Simulation summary

r2SCAN+rVV10 gives monolayer GeS on Nb(100) (remark: the sheet didn't stay whole) a work of adhesion W_adh for rigid separation of 4.21 J/m², an interface distance d of 1.70 Å, a work function Φ of the contact of 3.65 eV and a change in E_vac after adding the 2D layer of 0.511 eV.